Computed values

an isolated pair of neutral Cu and As atoms, lowest electronic state found, relative to the separate atoms by scalar-relativistic MP2 (remark: not checked against measurements) -> interatomic potential at 0.25 Å 9804.8 eV, interatomic potential at 0.7 Å 482.9 eV, interatomic potential at 0.8 Å 287.6 eV, interatomic potential at 0.9 Å 166.9 eV, interatomic potential at 1 Å 98.32 eV, interatomic potential at 1.1 Å 59.35 eV
gas-phase oxidative addition MoCp(CO)(NO) + H2 → MoH2Cp(CO)(NO) by transition-state theory with Eckart tunneling on PBE0-D3(BJ)//ωB97X-D3(BJ) (ωB97X-V for some structures) (remark: the same calculation in ωB97M-V missed its lab check on rates; needs a change of spin, so may be far slower; may be far slower at low pressure; the pair may be trapped as a complex; a path in another spin may be far faster) -> log10 of the rate constant in cm³ molecule⁻¹ s⁻¹ (100 °C, quintet path, high-pressure limit) -36.7, log10 of the rate constant in cm³ molecule⁻¹ s⁻¹ (200 °C, quintet path, high-pressure limit) -31.2, log10 of the rate constant in cm³ molecule⁻¹ s⁻¹ (300 °C, quintet path, high-pressure limit) -27.6, log10 of the rate constant in cm³ molecule⁻¹ s⁻¹ (400 °C, quintet path, high-pressure limit) -25.0
trigonal Al3Pd2 [P-3m1], Al monovacancy, Wyckoff multiplicity 2, site symmetry 3m. by r2SCAN + dilute-defect thermodynamics with r2SCAN vibrations (remark: this method missed its lab check on diffusion in compounds) -> log10 of the equilibrium defect concentration per lattice site at 400 °C in the stoichiometric crystal -17.5, lg cd at thermal equilibrium, 400 °C, +0.2 at.% Al off stoichiometry, cd per lattice site -18.1, lg cd at thermal equilibrium, 400 °C, +0.2 at.% Pd off stoichiometry, cd per lattice site -16.5
a Si vacancy near the interface of SiO2 on Si(110), 6.7 Å into the Si from interface 1, at a site bonded to 4 Si, Fermi level at the VBM of Si, against Si by r2SCAN meta-GGA (remark: one site in one model; a nearby site is lower; a lower state of another sort isn't counted; not checked against measurements) -> ΔHf (q = +2) 4.30 eV, ΔHf (q = -2) 5.16 eV
OH-terminated amorphous SiO2 (4.1 OH nm⁻²), reaction O-[C5H13O2Si]* + Hf(MeCp)2Me(OMe) → O-Hf(MeCp)2(OMe)* + [C5H13O2Si]Me (Hf(MeCp)2Me(OMe) = methoxo(methyl)bis(methylcyclopentadienyl)hafnium) at a full inhibitor layer of trimethoxy(propyl)silane (bound by Si(nPr)(OMe)3 + H* → SiC5H13O2* + CH4O; 2.8 per nm²), at a gas pressure of 10 Pa, in a 1.45 nm² simulation cell by transition-state theory on rev-vdW-DF2//r2SCAN+rVV10 (remark: not checked against measurements; from a constrained structure, not a true saddle; one patch of a glass that a learned potential made; the slab has a lower form; with estimated vibrations) -> Arrhenius activation energy referenced to the adsorbed state at 250 °C 3.98 eV, log10 of the rate constant from the adsorbed state in s⁻¹ at 250 °C -27.1, log10 of the reactive sticking coefficient at 250 °C -40.6
the reaction Ir(CH2CHCH2)(CO)3* + O* → Ir(CH2CCH2)(CO)3* + OH* on Ir(211) by optB88-vdW//rev-vdW-DF2 (remark: the same calculation in rev-vdW-DF2 missed its lab check; the barrier may be far too high, as the path may not begin at the reactant's lowest pose; probably too high; only an estimate, as no saddle converged) -> activation barrier with respect to the separately adsorbed reactants 0.80 eV
InGaZnO4 (amorphous), O atom (bonded to 1 In, 1 Ga and 1 Zn; 3.82 Å from the defect) at interstitial H (charge -1; as H on metal; nearest metals Ga at 1.6 Å, Zn at 1.8 Å, Zn at 2.9 Å, Ga at 3.1 Å and Zn at 3.5 Å) by HSE06 on r2SCAN geometries (remark: such values missed their lab check; a learned potential made the glass; usually not the lowest form at this charge; includes a lasting rearrangement of the glass; the sign means little, as η is near 1) -> ¹⁷O quadrupole coupling C_Q (eQV_zz/h) -4.99 MHz
Mg_Ru at the Σ5 (310)[001] STGB of CsCl-type RuAl, Ru substitutional site, 1.2 Å off the boundary plane, 1 solute/0.84 nm² by r2SCAN meta-GGA (remark: not checked against measurements) -> E_seg relative to a substitutional site in bulk RuAl (negative if bound) 0.06 eV
diamond-cubic Ge, substitutional F by HSE06 hybrid DFT -> minimum F–Ge interatomic distance in charge state +1 1.82 Å, Δr(F) from the lattice site, q = +1 0.82 Å, minimum F–Ge interatomic distance in charge state 0 1.84 Å, Δr(F) from the lattice site, q = 0 1.12 Å, minimum F–Ge interatomic distance in charge state -1 2.03 Å, Δr(F) from the lattice site, q = -1 1.36 Å
isolated Ru adatom on W(110) with 25% Al in the top layer by transition-state theory on PBEsol with r2SCAN+rVV10's prefactor (remark: not checked against measurements; the added element's arrangement is assumed) -> jump rate per path along the easiest diffusion direction at 25 °C 2.6e-09 s⁻¹, jump rate per path along the easiest diffusion direction at 100 °C 4.1e-05 s⁻¹, jump rate per path along the easiest diffusion direction at 250 °C 2.5 s⁻¹, jump rate per path along the easiest diffusion direction at 400 °C 1100 s⁻¹
4H-SiC, substitutional Br on the C site, 4H, hexagonal carbon site, +3 charge state, defect density 1e20 cm⁻³, electron-phonon scattering neglected, isotropic average by r2SCAN + T-matrix and Boltzmann transport (remark: this method missed its lab check on dopants that give free carriers; the defect's scattering is probably a little low) -> phonon heat conductivity at a temperature of 200 K 272 W m-1 K-1, phonon heat conductivity at a temperature of 400 K 123 W m-1 K-1, phonon heat conductivity at a temperature of 600 K 85.3 W m-1 K-1
gas-phase formation of MoO2ClI and HI from MoO2I2 and HCl by protonolysis by PW6B95-D3(BJ)//ωB97X-D3(BJ) (remark: the same calculation in ωB97M-V missed its lab check on transition metals' reaction enthalpies) -> 298 K reaction enthalpy 3.8 kJ mol⁻¹
TS for the gas-phase reaction of H2O with Si(NH2)4 to give NH3 and Si(OH)(NH2)3, singlet path; second reactant: a molecular model of an amino group; surface modeled: silicon nitride by ωB97X-D3(BJ) -> modulus of the imaginary frequency ω‡ 997 1/cm, net charge of the first reactant fragment from Hirshfeld population analysis -0.08 e
amorphous oxide with a metal composition of In:Ga:Zn = 2:1:1, O atom (bonded to 1 In, 1 Ga and 2 Zn; 3.81 Å from the defect) at an O vacancy holding two H (charge +2; as one H on metal and a hydroxyl; the missing O was bonded to 1 In, 1 Ga and 1 Zn; nearest metals Ga at 1.8 Å, Zn at 2.1 Å, In at 2.1 Å, Ga at 3.0 Å and Zn at 3.6 Å) by r2SCAN meta-GGA (remark: not checked against measurements; a learned potential made the glass; includes a lasting rearrangement of the glass; without the cell's charged background, about 0.2 eV higher per unit of positive charge; with the core hole its sign may differ) -> initial-state ΔBE(O 1s) vs. the O mean in the defect-free film 0.49 eV, initial-state contribution to the O 1s binding energy shift, referenced to the same atom with no defect present 0.05 eV
WOCl4* + SiH3* → WOCl3* + SiH3Cl* on tetragonal WSi2(112) (Si termination) by r2SCAN+rVV10//rev-vdW-DF2 (remark: this method puts whole depositions too far uphill; the surface itself rearranges) -> reaction energy with each species adsorbed separately 0.03 eV
gaseous Mo(MeCp), name: (methylcyclopentadienyl)molybdenum by PBE0-D3(BJ)//ωB97X-D3(BJ) -> vertical IP 5.96 eV, IE_ad 5.57 eV
amorphous oxide with a metal composition of In:Ga:Zn = 1:3:6, O atom (bonded to 2 Ga and 1 Zn at 1.81 to 2.02 Å), pristine, quenched model 1 by r2SCAN meta-GGA (remark: such values missed their lab check; a learned potential made the glass; the sign means little, as η is near 1) -> ¹⁷O quadrupole coupling C_Q (eQV_zz/h) -4.09 MHz, EFG tensor asymmetry 0.99
single gas-phase pair of neutral H and I atoms, for the lowest-energy unrestricted determinant found by scalar-relativistic r2SCAN -> net unpaired electron count at an internuclear distance of 0.25 Å 0.00, net unpaired electron count at an internuclear distance of 0.3 Å 0.00, net unpaired electron count at an internuclear distance of 0.35 Å 0.00, net unpaired electron count at an internuclear distance of 0.4 Å 0.00, net unpaired electron count at an internuclear distance of 0.45 Å 0.00, net unpaired electron count at an internuclear distance of 0.5 Å 0.00
Al(CH3)2 on the mixed aluminum/rhodium-terminated RhAl (110) surface by rev-vdW-DF2 -> Bader charge on the adsorbate (net) 0.81 e, adsorption-induced work function change at a coverage of one adsorbate per 1.01 nm² -0.46 eV, top harmonic vibrational frequency of the adsorbed species 3027 1/cm
clean (001)-oriented C54 TiSi2 surface, surface Si atom (bonded to 3 Si and 4 Ti, and to C of the adsorbate; 0.1 Å above the adsorbate-free surface's top heavy atom; one of 2 alike) beside intact adsorbed C2H4, at a coverage of 0.64/nm² by PBEsol ΔSCF on r2SCAN+rVV10 geometries (remark: its lab check passed, but had no case like this; the thin slab distorts; the surface is metastable, as it has a lower form) -> Si 2p3/2 binding energy (referenced to the Fermi level, calibrated to one measured line) 99.46 eV, binding energy offset of the silicon 2p3/2 photoemission peak from the substrate's own peak 0.30 eV
Ga(C2H7O7P2)(H2O)4²⁺ (aq), octahedral, singlet, ligand bound by 2 phosphoryl O, protonated at alcohol O and phosphoryl O ×3; ligand, in any protonation state: 1-hydroxyethane-1,1-diphosphonate by ωB97M-V/SMD//B3LYP-D4 with no outer waters -> IAO-derived charge on the gallium atom 1.36 e, intrinsic atomic orbital charge on the 1-hydroxyethane-1,1-diphosphonate ligand -0.28 e, mean q_IAO per H₂O ligand 0.23 e, max q_IAO(H) 0.459 e
InAl7N8 [Cm], B on Al's site, an ordered alloy, on the 4b site with 4 N neighbours at a mean 1.89 Å, with chemical potentials relative to the elements of -2.55 eV for B and -3.06 eV for Al by r2SCAN with HSE06 band edges (remark: not checked against measurements) -> ΔEf(q = +3) with the Fermi energy at the VBM 1.42 eV, ΔEf(q = +2) with the Fermi energy at the VBM 1.82 eV, ΔEf(q = +1) with the Fermi energy at the VBM 1.09 eV, ΔEf(q = 0) with the Fermi energy at the VBM 2.07 eV, formation energy with the Fermi level at midgap 2.07 eV
amorphous oxide with a metal composition of In:Ga:Zn = 1:2:1, pristine, quenched model 1 by r2SCAN ΔSCF (remark: such values missed their lab check; a learned potential made the glass) -> change in the site-averaged binding-energy spacing ΔEB(O 1s − In 3d) on going from crystalline In2O3 to the sample 0.20 eV, avg. O 1s − Ga 2p BE separation shift (sample minus β-Ga2O3 crystal) -0.20 eV, change in the site-averaged binding-energy spacing ΔEB(O 1s − Zn 2p) on going from crystalline ZnO to the sample -0.23 eV
gas-phase reaction Ru(tmm)(CO)2 + C6H5OH → RuH(OC6H5)(tmm)(CO)2, second reactant: a molecular model of a phenolic hydroxyl; surface modeled: an oxidised carbon mask, or a resist; tmm: trimethylenemethane by ωB97X-V (remark: a species has a lower, rearranged form; a species is a high-lying triplet, not what would really form) -> r_H–O (broken bond, product geometry) 2.96 Å, BO_Mayer(H–O) of the broken bond in the product 0.00, r(Ru–H) for the bond formed in the product 1.55 Å, MBO of the newly formed Ru–H bond in the product 0.92, r(Ru–O) for the bond formed in the product 1.99 Å, MBO of the newly formed Ru–O bond in the product 0.53